Calculated properties

DFT (PBEsol) gives tetragonal In3AlZn2Y6 in I4mm, no. 107 a longitudinal wave velocity of the polycrystalline aggregate of 4.397 km s⁻¹, a S-wave velocity of the polycrystalline material of 2.480 km s⁻¹ and an elastic-constant Debye temperature TD of 285.5 K.
PET-OMAD-S+D3(BJ) (machine-learned potential) gives CaCdAsCl in R-3m a frequency of the lowest Γ-point optical mode (negative values denote imaginary frequencies) of 55.56 cm-1.
HSE06 hybrid DFT predicts that tetragonal Pt5Ir in P4/mmm, no. 123 has a DOS near EF (about ±0.4 eV) of 1.049 states/eV per atom.
r2SCAN meta-GGA predicts that CuAuIn4 in P4/mmm has a frequency of the lowest Γ-point optical mode (negative values denote imaginary frequencies) of 67.23 cm-1.
r2SCAN meta-GGA gives rhombohedral Al3CuNbTi in R3m, no. 160 a frequency of the lowest Γ-point optical mode (negative values denote imaginary frequencies) of 127.4 cm-1.
r2SCAN+D3(BJ) gives HfPtSSe3 in P3m1 (at 1.5 GPa) a volume change of -4.063 %.
DFT-LDA predicts that tetragonal NbTaN in P4/nmm, no. 129 has a single-crystal elastic constant C33 of 445.3 GPa, a single-crystal elastic constant C44 of 93.21 GPa, a Poisson's ratio (Hill) of 0.312, a longitudinal wave velocity of the polycrystalline aggregate of 5.948 km s⁻¹, a S-wave velocity of the polycrystalline material of 3.111 km s⁻¹ and an elastic-constant Debye temperature TD of 446.0 K.
DD-RSH-CAM+SOC predicts that tetragonal TiCdCu2S4 in I-42m, no. 121 has a theoretical min. direct gap of 2.413 eV.
HSEsol gives TaNb2Si2C5 in P3m1 a cell volume per atom of 12 Å³/atom.
TM gives tetragonal AlZn2Ag in I-4m2, no. 119 an enthalpy of formation of 0.0 eV atom⁻¹.
DFT-LDA predicts that rhombohedral ZnCd6S2Se5 in R3m, no. 160 has a directional harmonic mean hole mass ⟨1/mh*⟩⁻¹ of 0.157 m_e.
DFT-LDA gives SrMg4Ge3 in P4/mmm a cell volume per atom of 22 Å³/atom.
HSE06 hybrid DFT predicts that SrOs2O6 in P-31m (+0.5% biaxial strain in the (0001) plane) has a total energy per atom referenced to zero strain of 0.646 meV/atom and an average in-plane stress (σxx + σyy)/2 (tensile > 0) of 1.416 GPa.
DFT (PBEsol) gives monoclinic Ge3HfO8 in C2/m, no. 12 a cell volume per atom of 10 Å³/atom.
HSE06 hybrid DFT predicts that cubic InCdMg in F-43m, no. 216 has a DOS near EF (about ±0.4 eV) of 0.343 states/eV per atom and an ω_max(Γ) of the simulation cell of 185.0 cm-1.
revPBE0 gives monoclinic Zn3CdS3Te in Cm, no. 8 (+3% uniaxial strain along [100], other dimensions held) a theoretical band gap of 1.7 eV.